Computed values

When Rb2LiIrF6 (Fm-3m) is calculated with GGA-PBEsol, the volume is 14 Å³ per atom.
We ran DFT-LDA on ScInSe2 (Cm) and found that its density of states within about 0.4 eV of the Fermi level is 0.150 states/eV per atom.
When chalcopyrite CdSnAs2 is calculated with r2SCAN meta-GGA, the density is 5.569 g/cm³, the mean distance to the nearest neighbour is 2.634 Å, the lattice constant a is 6.146 Å, the lattice constant c is 12.03 Å and the mean distance from Sn to its 4 nearest neighbours is 2.626 Å. As measured, it has a density of 5.72 g/cm³ (chalcopyrite) and a = 6.094, c = 11.918 Å (chalcopyrite, x-ray diffraction).
When cubic CdNbCu4 (#216) is calculated with r2SCAN-L, the volume is 14 Å³ per atom.